DFT results

[PET-OMat-S (machine-learned potential)] tetragonal Ba3GeO5 (I4/mcm, no. 140), +0.5% equibiaxial strain in (001): E_strained − E_unstrained = 0.241 meV per atom, avg. in-plane stress (+ = tension) = 0.428 GPa
[optB86b-vdW] monoclinic RuPd2NiGe4 (Pm, no. 6): N(E) within ~0.2 eV of EF = 0.307 states/eV per atom
[rev-vdW-DF2] orthorhombic BPS4 (I222, no. 23), +1.2% equibiaxial strain in (001) (remark: without LO-TO splitting): maximum zone-center phonon frequency (no LO-TO splitting) = 704 cm-1
[SevenNet-0 (machine-learned potential)] trigonal TlIn3As4 (P3m1, no. 156): stiffness matrix element C44 = 13.64 GPa
[hybrid DFT (HSE06)] tetragonal Sr2PbHfO6 (P4/mmm, no. 123): calculated bandgap energy = 1.95 eV
[PET-OMat-S (machine-learned potential)] TaAs (P63/mmc): ΔHf = -0.41 eV atom⁻¹
[DFT (r2SCAN)] hexagonal CoCu (P-6m2, no. 187): magnetization M = 0.88 μ_B/atom
[HSE06@PBE] tetragonal HgP2 (P43212, no. 96): calculated minimum direct band gap = 1.990 eV
[DFT (PBEsol)] tetragonal TiCoCuAl (P4mm, no. 99): N(E) within ~0.2 eV of EF = 0.693 states/eV per atom, average Fermi velocity = 2.982 10⁵ m/s, G_Hill = 70.58 GPa, Young's modulus (Voigt–Reuss–Hill average) = 184.6 GPa, stiffness matrix element C11 = 225.8 GPa, stiffness matrix element C12 = 114.5 GPa
[DFT (PBEsol)] tetragonal KLaRuO4 (I4mm, no. 107): lattice parameter a = 3.853 Å, lattice constant c = 12.49 Å, density = 6.143 g/cm³, mean nearest-neighbor separation = 2.085 Å, minimum distance from K to its nearest neighbors = 2.461 Å, longest center-to-vertex distance in the K coordination polyhedron = 2.743 Å
[GFN1-xTB (tight binding)] rhombohedral GaP (R-3m, no. 166): transverse elastic wave velocity in the polycrystal = 3.074 km s⁻¹, Debye temperature (elastic) = 354.8 K [experimental value: GaP (F-43m): transverse speed of sound 3.75 km/s, Debye temperature 446 K (300 K)]
[DFT (PBEsol)] layered perovskite K2MnF4, +1.5% [110] uniaxial strain: average volume per atom = 16.4 Å3/atom